{"formula": "BaSn2O3", "sg": "C2", "xc": "r²SCAN", "static εr": 13.2}
{"formula": "W2Li2O7", "sg": "P-1", "case": "hole transport", "xc": "HSE06 with spin–orbit coupling", "remark": "The holes are so heavy that they may hop rather than move in bands, which the calculation assumes", "maximum S²σ/τ at 300 K [×10¹⁰ W/(m K² s)]": 8.2, "maximum S²σ/τ at 600 K [×10¹⁰ W/(m K² s)]": 9.2, "maximum S²σ/τ at 900 K [×10¹⁰ W/(m K² s)]": 9.5}
{"formula": "ScCuSrSeS2", "sg": "Cmcm", "case": "hole transport", "xc": "HSE06 with spin–orbit coupling", "thermoelectric power (TEP) at 300 K with doping of 1e+18 per cubic centimetre [uV/K]": 462, "thermoelectric power (TEP) at 300 K with doping of 1e+19 per cubic centimetre [uV/K]": 270, "thermoelectric power (TEP) at 300 K with doping of 1e+20 per cubic centimetre [uV/K]": 121, "thermoelectric power (TEP) at 300 K with doping of 1e+21 per cubic centimetre [uV/K]": 52}
{"formula": "Ba5P4", "sg": "Cmce", "xc": "HSE06 with spin–orbit coupling", "number density of carriers of each sign without doping at 900 K [per cm³]": 3.4e+16}
{"formula": "PbTi3O7", "sg": "P21/m", "xc": "r²SCAN", "u_rms(Pb) along a at 298 K [Å]": 0.102, "root-mean-square displacement of lead atoms along b at 298 K [Å]": 0.096, "Pb c-axis RMS displacement at 298 K [Å]": 0.089, "u_rms(Ti) along a at 298 K [Å]": 0.069, "root-mean-square displacement of titanium atoms along b at 298 K [Å]": 0.066, "Ti c-axis RMS displacement at 298 K [Å]": 0.069}
{"formula": "SrVO5P", "sg": "C2/c", "xc": "r²SCAN+U and HSE06", "ν of the strongest IR band [cm^-1]": 651, "integrated IR intensity (strongest peak) [km/mol]": 2176, "summed IR intensity ΣI_IR [km/mol]": 8215, "maximum polar-mode LO frequency ωLO [cm^-1]": 1099}
{"formula": "Al4ZnCa3O10", "sg": "Pca21", "xc": "r²SCAN", "largest thickness-shear coupling k² [%]": 0.2, "maximum e31,f of a clamped film [C m⁻²]": 0.14, "energy-harvesting figure of merit FOM_max [GPa]": 0.22}
{"formula": "MgB4", "sg": "Pnma", "case": "hole transport", "xc": "r²SCAN with spin–orbit coupling", "remark": "The undoped crystal's own electrons and holes change the coefficient by 10 μV/K or more up to 10¹⁸ per cm³ at 600 K and up to 10¹⁹ at 900 K, and the second set's often at heavier doping and lower temperature too. Those values hang on the gap, and on giving electrons and holes the same relaxation time. r2SCAN usually makes a gap too narrow. HSE06 gives these bands a gap of 0.67 eV", "thermoelectric power (TEP) at 300 K with doping of 1e+18 per cubic centimetre [uV/K]": 361, "thermoelectric power (TEP) at 300 K with doping of 1e+19 per cubic centimetre [uV/K]": 174, "thermoelectric power (TEP) at 300 K with doping of 1e+20 per cubic centimetre [uV/K]": 48}
{"formula": "BiYO4", "sg": "I41/a", "xc": "r²SCAN with spin–orbit coupling", "remark": "The undoped crystal's own electrons and holes change the coefficient by 10 μV/K or more up to 10¹⁸ per cm³ at 900 K, and the second set's often at heavier doping and lower temperature too. Those values hang on the gap, and on giving electrons and holes the same relaxation time. r2SCAN usually makes a gap too narrow. HSE06 gives these bands a gap of 2.52 eV", "undoped electrical conductivity over relaxation time at 900 K [×10¹⁸ per Ω m s]": 0.0022}
{"formula": "SnCuDy3S7", "sg": "P63", "xc": "r²SCAN", "ε∞": 7.14, "vibrational part of the static dielectric constant": 8.19, "real part of the refractive index": 2.67, "birefringence": 0.017, "reflectivity below the band gap": 0.207, "electronic polarisability [Å³ per formula unit]": 40.9}
{"formula": "apatite-type Sr5As3O12Cl", "xc": "r²SCAN", "ν of the strongest IR band [cm^-1]": 811, "integrated IR intensity (strongest peak) [km/mol]": 2968, "summed IR intensity ΣI_IR [km/mol]": 9652, "maximum polar-mode LO frequency ωLO [cm^-1]": 876}
{"formula": "IrPSe", "sg": "Pca21", "xc": "r²SCAN", "vibrational free energy at 50 K [meV per atom]": 47, "vibrational free energy at 100 K [meV per atom]": 45, "vibrational free energy at 200 K [meV per atom]": 34, "vibrational free energy at 298 K [meV per atom]": 13, "vibrational free energy at 600 K [meV per atom]": -91, "vibrational free energy at 1000 K [meV per atom]": -287}
{"formula": "Sr3Ru2O7", "sg": "Ccce", "case": "at 300 K", "xc": "r²SCAN", "lattice thermal conductivity (κl) along [100] [W m-1 K-1]": 1.7, "κL,b [W m-1 K-1]": 0.98, "lattice thermal conductivity along the c axis [W m-1 K-1]": 1.7}
{"formula": "Pd2OF2", "sg": "I41/amd", "xc": "r²SCAN with spin–orbit coupling", "remark": "The undoped crystal's own electrons and holes change the coefficient by 10 μV/K or more up to 10¹⁹ per cm³ at 900 K, and the second set's often at heavier doping and lower temperature too. Those values, of which some even have their sign reversed, hang on the gap, and on giving electrons and holes the same relaxation time. r2SCAN usually makes a gap too narrow. HSE06 gives these bands a gap of 2.87 eV; The holes are so heavy that they may hop rather than move in bands, which the calculation assumes", "a-axis Seebeck coefficient αa (undoped, T = 600 K) [uV/K]": -382, "a-axis Seebeck coefficient αa (undoped, T = 900 K) [uV/K]": -366, "Seebeck coefficient Sc of the undoped material at 600 K [uV/K]": -688, "Seebeck coefficient Sc of the undoped material at 900 K [uV/K]": -503}
{"formula": "Y2CaO4", "sg": "Pnma", "case": "at a temperature of 300 K", "xc": "r²SCAN", "intragrain lattice thermal conductivity along a for a grain size of 100 nm [W m-1 K-1]": 1.8, "κL along b in a single 100 nm grain [W m-1 K-1]": 4.1, "κL ∥ c (within one 100 nm grain) [W m-1 K-1]": 1.7}
{"formula": "CuAlCl4", "sg": "Pna21", "xc": "r²SCAN and r²SCAN+rVV10", "ε∞": 3.01, "vibrational part of the static dielectric constant": 1.42, "real part of the refractive index": 1.73, "birefringence": 0.036, "reflectivity below the band gap": 0.072, "electronic polarisability [Å³ per formula unit]": 13.5}
{"formula": "Al2Ca2SiO7", "sg": "P21", "xc": "r²SCAN", "elastic tensor component C44 [GPa]": 79.2, "elastic tensor component C55 [GPa]": 43.2, "elastic tensor component C66 [GPa]": 34.8, "elastic tensor component C15 [GPa]": -0.3, "elastic tensor component C25 [GPa]": 1.6, "elastic tensor component C35 [GPa]": -3.6}
{"formula": "RhScF6", "sg": "R-3", "case": "hole transport", "xc": "PBEsol on HSE06 bands with spin–orbit coupling", "remark": "At their thermal speed the carriers would travel less than 0.5 nm between collisions, so transport in bands, which the calculation assumes, doesn't hold", "drift mobility along the a axis at 300 K [cm²/Vs]": 0.11, "carrier drift mobility in the c direction at 300 K [cm²/Vs]": 0.46}
{"formula": "BiMnS2Br", "sg": "C2/m", "case": "at 300 K", "xc": "r²SCAN", "phonon thermal conductivity (κph) [W m-1 K-1]": 1.2, "lattice thermal conductivity without isotope scattering [W m-1 K-1]": 1.2, "κ_lat (grain size 100 nm) [W m-1 K-1]": 0.95, "lattice heat diffusivity [mm²/s]": 0.73, "heat capacity at constant volume (Cv) [MJ/(m³ K)]": 1.65, "heat-capacity-weighted anharmonic linewidth (% of frequency)": 5.3}
{"formula": "β-MgCl2", "sg": "P-3m1", "xc": "r²SCAN+rVV10", "specific heat capacity at constant volume cV (T = 298 K) [J g⁻¹ K⁻¹]": 0.718}
{"formula": "Ge3As4", "sg": "P-43m", "xc": "r²SCAN", "mean ε∞": 16.73}
{"formula": "La3MgAlS7", "sg": "P63", "xc": "r²SCAN", "1D u_rms(La) at 0 K [Å]": 0.038, "1D u_rms(Mg) at 0 K [Å]": 0.056, "1D u_rms(Al) at 0 K [Å]": 0.051, "1D u_rms(S) at 0 K [Å]": 0.052}
{"formula": "ZrYF7", "sg": "P21", "xc": "r²SCAN", "remark": "signs depend on the cell's orientation", "lattice contribution to the linear electro-optic coefficient r22 [pm/V]": 0.56, "lattice contribution to the linear electro-optic coefficient r12 [pm/V]": -0.22, "lattice contribution to the linear electro-optic coefficient r32 [pm/V]": 0.21, "lattice contribution to the linear electro-optic coefficient r43 [pm/V]": 0.09, "lattice contribution to the linear electro-optic coefficient r52 [pm/V]": 0.06, "lattice contribution to the linear electro-optic coefficient r41 [pm/V]": -0.07}
{"formula": "HoSI", "sg": "Pmmn", "xc": "r²SCAN and r²SCAN+rVV10", "maximum polar-mode LO frequency ωLO [cm^-1]": 339}